Computed values

Co4HfNbSi4 (Cmmm), +2.4% uniaxial strain along [100] by HSE06 hybrid DFT → calculated band gap 0.00 eV
Cs2K2BeBi2 (R3m, no. 160) by HLE16 → calculated band gap 1.61 eV
AlClBr2 (P1, no. 1) by HSE06+D3(BJ) → calculated band gap 5.14 eV
HfTa2Ge2Si4 (C222, no. 21) by HSE06 hybrid DFT → calculated band gap 0.00 eV
TiClI3 (P6_3mc, no. 186) by r2SCAN meta-GGA → calculated band gap 2.17 eV
ordered Sn0.1Ge0.3Si0.6 (R3m, no. 160), ε_biax = +2.4% in the (0001) plane by DFT (PBEsol) → calculated band gap 0.00 eV
Ca2Al2Se5 (P-3m1) by optPBE-vdW → calculated band gap 0.70 eV
ScGaN2 (C2/m), on the lattice of ScInN2 by LAK → calculated band gap 1.57 eV